First-principles data

- SiH$_3$I on Si-terminated CoSi$_2$(111): r2SCAN+rVV10//rev-vdW-DF2 (remark: the same calculation in rev-vdW-DF2 missed its lab check on binding energies) harmonic free energy of adsorption at 10 Pa (200 °C) 0.76 eV, harmonic free energy of adsorption at 10 Pa (300 °C) 0.98 eV, harmonic free energy of adsorption at 10 Pa (400 °C) 1.20 eV
- SiF$_2$I$_2$ on Co/Si-terminated CoSi(100): r2SCAN+rVV10//rev-vdW-DF2 (remark: the same calculation in rev-vdW-DF2 missed its lab check on binding energies; the slab's lower magnetic state isn't used) harmonic free energy of adsorption at 10 Pa (200 °C) -0.07 eV, harmonic free energy of adsorption at 10 Pa (300 °C) 0.19 eV, harmonic free energy of adsorption at 10 Pa (400 °C) 0.45 eV
- CH$_3$CN on Ni(111): r2SCAN+rVV10//rev-vdW-DF2 (remark: the same calculation in rev-vdW-DF2 missed its lab check on binding energies) harmonic free energy of adsorption at 10 Pa (200 °C) -0.55 eV, harmonic free energy of adsorption at 10 Pa (300 °C) -0.29 eV, harmonic free energy of adsorption at 10 Pa (400 °C) -0.04 eV
- Al(CH$_3$)ClI on Al/Sc-terminated Al$_3$Sc(111): r2SCAN+rVV10//rev-vdW-DF2 (remark: the same calculation in rev-vdW-DF2 missed its lab check on binding energies; some starts fell apart, so it may be short-lived) harmonic free energy of adsorption at 10 Pa (200 °C) -0.80 eV, harmonic free energy of adsorption at 10 Pa (300 °C) -0.53 eV, harmonic free energy of adsorption at 10 Pa (400 °C) -0.26 eV
- MoOF$_2$ on Mo(111): RPBE//rev-vdW-DF2 (remark: the same calculation in rev-vdW-DF2 missed its lab check on binding energies) harmonic free energy of adsorption at 10 Pa (200 °C) -3.14 eV, harmonic free energy of adsorption at 10 Pa (300 °C) -2.84 eV, harmonic free energy of adsorption at 10 Pa (400 °C) -2.54 eV
- SiO on CsCl-type RuSi(110) terminated by both Ru and Si: rev-vdW-DF2 (remark: this method missed its lab check on binding energies; a pose that displaces a surface atom is lower) harmonic free energy of adsorption at 10 Pa (200 °C) -0.83 eV, harmonic free energy of adsorption at 10 Pa (300 °C) -0.60 eV, harmonic free energy of adsorption at 10 Pa (400 °C) -0.38 eV
- N(CH$_3$)$_3$ on Ir(111): optB88-vdW//rev-vdW-DF2 (remark: the same calculation in rev-vdW-DF2 missed its lab check on binding energies) harmonic free energy of adsorption at 10 Pa (200 °C) -0.13 eV, harmonic free energy of adsorption at 10 Pa (300 °C) 0.14 eV, harmonic free energy of adsorption at 10 Pa (400 °C) 0.40 eV
- Mo(PF$_3$)$_6$ adsorbate on the mixed molybdenum/nitrogen termination of beta-Mo$_2$N(001): r2SCAN+rVV10//rev-vdW-DF2 (remark: the same calculation in rev-vdW-DF2 missed its lab check on binding energies) harmonic free energy of adsorption at 10 Pa (200 °C) 0.52 eV, harmonic free energy of adsorption at 10 Pa (300 °C) 0.80 eV, harmonic free energy of adsorption at 10 Pa (400 °C) 1.09 eV
- HCN on Si-terminated tetragonal WSi$_2$(112): rev-vdW-DF2 (remark: this method missed its lab check on binding energies; the surface itself rearranges) harmonic free energy of adsorption at 10 Pa (200 °C) -0.29 eV, harmonic free energy of adsorption at 10 Pa (300 °C) -0.03 eV, harmonic free energy of adsorption at 10 Pa (400 °C) 0.24 eV
- Ni(PF$_3$)$_4$ on Ni-terminated δ-Ni$_2$Si(100), indexed with b < a < c: rev-vdW-DF2 (remark: this method missed its lab check on binding energies; some starts fell apart, so it may be short-lived) harmonic free energy of adsorption at 10 Pa (200 °C) 0.82 eV, harmonic free energy of adsorption at 10 Pa (300 °C) 1.10 eV, harmonic free energy of adsorption at 10 Pa (400 °C) 1.38 eV
- CO$_2$ on Si-terminated NbSi$_2$(10$\bar{1}$2): optB88-vdW//rev-vdW-DF2 (remark: the same calculation in rev-vdW-DF2 missed its lab check on binding energies; the surface itself rearranges; some starts fell apart, so it may be short-lived) harmonic free energy of adsorption at 10 Pa (200 °C) 0.47 eV, harmonic free energy of adsorption at 10 Pa (300 °C) 0.71 eV, harmonic free energy of adsorption at 10 Pa (400 °C) 0.94 eV
- CH3CH(CH3)OH adsorbed on Co(0001): r2SCAN+rVV10//rev-vdW-DF2 (remark: the same calculation in rev-vdW-DF2 missed its lab check on binding energies) harmonic free energy of adsorption at 10 Pa (200 °C) 0.38 eV, harmonic free energy of adsorption at 10 Pa (300 °C) 0.63 eV, harmonic free energy of adsorption at 10 Pa (400 °C) 0.87 eV